At the optB88-vdW//r2SCAN+rVV10 level, the reaction HfCl4 → HfCl3* + Cl* on bare Ru(0001) slab (1.01 nm² cell) (remark: r2SCAN+rVV10 missed its lab check on barriers; the saddle may be that of another motion) shows an activation barrier (from the adsorbed state) of 0.13 eV and a transition-state energy (relative to the separated reactants) of -2.24 eV.
According to ωB97M-V//r2SCAN+rVV10, the reaction H* + H* → H2(g) (recombinative desorption; both atoms leave one Ge atom) with both atoms from the first of two neighbouring top atoms that aren't dimerised (GeH-H and GeH-H) on H-covered Ge(001)-2×1 (2.56 nm² cell) (remark: r2SCAN+rVV10 missed its lab check on barriers) has an activation barrier of 1.83 eV and a reverse barrier (from the adsorbed products) of 0.67 eV.
According to RPBE//r2SCAN+rVV10, the reaction SiHCl3(g) → SiCl3* + H* (dissociative adsorption) at two neighbouring top atoms (bare Si and bare Si) on otherwise H-covered (0001) surface of 4H-SiC (0.98 nm² cell) (remark: r2SCAN+rVV10 missed its lab check on barriers; a barrierless path may exist; a spin crossing wasn't calculated; its electronic state is in doubt) has an activation barrier (from the adsorbed state) of 0.20 eV, a transition-state energy (relative to the separated reactants) of 0.38 eV, a reverse barrier of 2.08 eV and an overall barrier (largest rise from any state to a later one) of 0.38 eV.
At the r2SCAN+rVV10 level, the etch step (*Ge)2(*GeH)SiH + H(g) → (*Ge)2SiH2 + *GeH• (H• breaking the Si-Ge dimer bond, from the Si side; Ge in place of three of the site's Si neighbours) on Si(100)-(2×1) passivated with one H per dimer atom (two per dimer) (1.18 nm² cell) (remark: this method missed its lab check on barriers; no saddle was found; semilocal DFT tends to lower or remove radicals' barriers) shows an activation barrier (from the start of the path) of 0.00 eV.
According to HSE06-D3(BJ)//r2SCAN+rVV10, the reaction Ru(EtCp)* + H2 → RuH(EtCp)* + H* (with that H on an atom that held the fragment) on amorphous Ta2O5 surface with 4.7 OH groups per nm² after bis(ethylcyclopentadienyl)ruthenium reacts with O-H* to form O-Ru(EtCp)* and release ethylcyclopentadiene (1.27 nm² cell) (remark: not checked against measurements; one patch of a glass that a learned potential made; the adsorbed molecule has a nearly broken bond; the slab has a lower form) has an activation barrier (from the adsorbed state) of 1.26 eV.
According to r2SCAN+rVV10, the reaction O-Hf(NEtMe)3* → O-Hf(NEtMe)(NMeCHMe)* + HNEtMe (hydrogen transfer between ligands; following O-H* + Hf(NEtMe)4 → O-Hf(NEtMe)3* + HNEtMe; the grafted Hf is bonded to one O and one OH of the surface) on α-cristobalite SiO2(101) with 4.9 Q3 silanols (single Si-OH) per nm² (1.63 nm² cell) (remark: not checked against measurements) has an activation barrier of 1.42 eV.
According to r2SCAN+rVV10, the etch step *HfF + HF(g) → *HfF-F + H (on 1 O) (HF splitting its H-F bond; once the site has reacted with 1 HF) on clean amorphous HfO2 surface (1.19 nm² cell) (remark: not checked against measurements; one patch of a glass that a learned potential made) has an activation barrier (from the adsorbed state) of 0.35 eV, a transition-state energy (relative to the separated reactants) of -0.26 eV and a reverse barrier of 0.29 eV.
According to RPBE//r2SCAN+rVV10, the reaction O-H* + SiMe3(NMe2) → O-SiMe3* + HNMe2 (first ligand exchange) on hydroxylated α-Al2O3(0001), with 5.1 terminal OH and 5.1 bridging OH per nm² (1.37 nm² cell) (remark: r2SCAN+rVV10 missed its lab check on barriers) has an activation barrier (from the adsorbed state) of 1.13 eV, a transition-state energy (relative to the separated reactants) of 1.11 eV and a reverse barrier (from the adsorbed products) of 1.61 eV.
According to RPBE//r2SCAN+rVV10, the reaction C5H5* + H* → CpH (ligand's removal by adsorbed hydrogen; following CpH → C5H5* + H*) on bare W(110) (1.13 nm² cell) (remark: not checked against measurements) has an activation barrier of 0.91 eV, a reverse barrier (from the adsorbed products) of 0.16 eV and an overall barrier (largest rise from any state to a later one, desorption included) of 1.75 eV.
According to rev-vdW-DF2//r2SCAN+rVV10, the reaction PH2* → PH* + H* (decomposition of an adsorbed fragment; the group's H moves to a surface Si atom that is two bonds from its site, and its P atom bonds to a surface Si atom that is two bonds from its site) at the two atoms of one dimer (Si-PH2 and Ge-H) on otherwise uncovered silicon (001) surface with 2×1 periodicity (2.36 nm² cell) (remark: r2SCAN+rVV10 missed its lab check on barriers; a bare dimer is flat rather than buckled in some state; a spin crossing wasn't calculated; its electronic state is in doubt) has an activation barrier of 1.21 eV and a reverse barrier of 1.26 eV.
According to HSE06-D3(BJ)//r2SCAN+rVV10, the reaction MoO2Br2 → MoO2Br2* (in which the surface's Si-N bond parts) on amorphous Si3N4 with 4.3 NH2 and 4.3 NH per nm² (1.16 nm² cell) (remark: r2SCAN+rVV10 missed its lab check on barriers; its edge-sharing tetrahedra may be unusually reactive; one patch of a glass that a learned potential made; the slab has a lower form) has an activation barrier (from the adsorbed state) of 1.37 eV and a transition-state energy (relative to the separated reactants) of -0.43 eV.
According to r2SCAN+rVV10, the reaction In (second layer) + Ge (top layer) → In (top layer) + Ge (second layer) (direct exchange between the top two layers; the two bonded atoms swap places directly, with no adatom or vacancy to help) on clean Ge-terminated Si(001)-(2×1) (2.36 nm² cell) (remark: not checked against measurements) has an activation barrier of 0.77 eV and a reverse barrier of 1.48 eV.
According to rev-vdW-DF2//r2SCAN+rVV10, the reaction HfCp2Me2 → Hf(C5H5)Me2* + C5H5* (HfCp2Me2 = bis(cyclopentadienyl)dimethylhafnium) on bare Cu(111) slab (0.88 nm² cell) (remark: r2SCAN+rVV10 missed its lab check on barriers; crowded by its periodic images) has an activation barrier (from the adsorbed state) of 1.35 eV and a transition-state energy (relative to the separated reactants) of 0.66 eV.
According to RPBE//r2SCAN+rVV10, the ligand transfer F* + HCl → Cl* + HF, which hands Cl to a top Ga atom (originally bonded to 3 F and 2 O) on fluorinated β-phase Ga2O3(010) with 11.6 F per square nanometre (1.37 nm² cell) (remark: r2SCAN+rVV10 missed its lab check on barriers; a higher saddle may lie on the way; the saddle covers only a later part of the step; the saddle may be that of another motion; the surface is metastable, as it has a lower form) has an activation barrier (from the start of the path) of 0.15 eV, a transition-state energy (relative to the separated reactants) of -0.02 eV and an overall barrier (largest rise from any state to a later one, desorption included) of 0.49 eV.
According to r2SCAN+rVV10, the reaction Cl* + H* → HCl(g) (recombinative desorption) at neighbouring atoms of two dimers in one row (Si-Cl and Si-H) on otherwise clean Si(001)-2×1 having one Ga atom as dimer partner of the first atom (2.36 nm² cell) (remark: this method missed its lab check on barriers) has an activation barrier of 2.74 eV, a reverse barrier (from the adsorbed products) of 0.28 eV and an overall barrier (largest rise from any state to a later one, desorption included) of 2.88 eV.
According to RPBE//r2SCAN+rVV10, the reaction pyridine → C5H4N* + H* (by C-H scission, with the H going to the surface's N) on bare TiN(100) (1.16 nm² cell) (remark: r2SCAN+rVV10 missed its lab check on barriers; its electronic state is in doubt) has an activation barrier (from the adsorbed state) of 0.66 eV and a transition-state energy (relative to the separated reactants) of 1.15 eV.
At the RPBE//r2SCAN+rVV10 level, the etch step *CoI + *I → CoI2(g) (the Co is an adatom, and takes I from the terrace) on Co(0001) with 4.8 I/nm² on the terrace (0.84 nm² cell) (remark: not checked against measurements; another form of the site takes a further ligand with no barrier; other bonds change too) shows an activation barrier (from the start of the path) of 0.06 eV and a reverse barrier (from the adsorbed products) of 0.01 eV.
According to RPBE//r2SCAN+rVV10, the etch step *In + *PH + HF(g) + HF(g) → *In-F + *PH-H + HF(g) (HF splitting its H-F bond over In and PH, with a second HF as the proton's relay) on InP(100)-(2×2), ending in P dimers with one H each (1.39 nm² cell) (remark: not checked against measurements) has an activation barrier (from the adsorbed state) of 0.88 eV, a transition-state energy (relative to the separated reactants) of 0.35 eV and a reverse barrier (from an intermediate) of 0.81 eV.
According to RPBE//r2SCAN+rVV10, the reaction O-H* + SnMe4 → O-SnMe3* + CH4 (first ligand exchange) on OH-covered a-InGaZnO4 with 6.9 OH sites per nm² (1.16 nm² cell) (remark: r2SCAN+rVV10 missed its lab check on barriers; one patch of a glass that a learned potential made) has an activation barrier (from the adsorbed state) of 1.12 eV, a transition-state energy (relative to the separated reactants) of 1.62 eV, a reverse barrier (from the adsorbed products) of 1.53 eV and an overall barrier (largest rise from any state to a later one, desorption included) of 1.62 eV.
At the r2SCAN+rVV10 level, the ligand transfer F* + HBr → Br* + HF, which hands Br to a top Zr atom (originally bonded to 5 F and 3 O) on fluorinated m-ZrO2(-111) with 18.0 F/nm² (1.33 nm² cell) (remark: this method missed its lab check on barriers; no saddle was found; the ligand ends on another atom; the starting site has a lower form; the surface is metastable, as it has a lower form) shows an activation barrier (from the adsorbed state) of 0.71 eV.
According to rev-vdW-DF2//r2SCAN+rVV10, the ligand transfer O* + SOCl2 → O-SOCl* + Cl*, which hands Cl to a top Ti atom (originally bonded to 5 O) on bare r-TiO2(110) (r = rutile) (1.15 nm² cell) (remark: not checked against measurements; sensitive to the slab's thickness) has an activation barrier (from the adsorbed state) of 0.20 eV, a transition-state energy (relative to the separated reactants) of -0.64 eV, a reverse barrier of 1.08 eV and an overall barrier (largest rise from any state to a later one) of 0.20 eV.
According to ωB97M-V//r2SCAN+rVV10, the etch step (*Cl)2(*N)AlCl → the surface without it + AlCl3(g) (AlCl3 leaving; once the site has reacted with 3 Cl2) on clean AlN(10-10) (0.93 nm² cell) (remark: not checked against measurements; no saddle was found) has an activation barrier of 2.61 eV.